Computed values

When trigonal RuCo3Ni2 (space group #156) is calculated with optB88-vdW (remark: doubtful: it includes the strain energy of another functional's geometry), the E_f is 0.09 eV per atom.
We ran HSEsol on orthorhombic Rh3Pd3Zn3InGa2 (space group #35) and found that its calculated band gap Eg is 0.00 eV.
We ran DFT (PBEsol) on hexagonal Eu2Ag6AlGa3 (space group #187) and found that its lowest optical-branch frequency at the BZ center (negative for an imaginary mode) is 44.15 cm^-1.
We ran HSE06 hybrid DFT on Cs2PdO2 (space group Cmc21) and found that its E_f is -0.88 eV per atom.
We ran HSE06+D3 on hexagonal LaHAt2 (space group #194) and found that its calculated band gap Eg is 3.61 eV.
We ran SevenNet-0 (machine-learned potential) on rhombohedral Sn4CdSeTe4 (space group #160) (on the lattice of Sn4GeSeTe4) (remark: without LO-TO splitting) and found that its highest-frequency Γ mode without LO–TO splitting is 151 cm^-1.
When AlPbO3 (space group P-31m) is calculated with DFT (PBEsol), the bulk modulus B0 is 80 GPa.
When monoclinic Y2BiSbS6 (space group #6) is calculated with r2SCAN meta-GGA, the avg. distance from Sb to its 3 NNs is 2.544 Å and the avg. distance from Bi to its 3 NNs is 2.635 Å.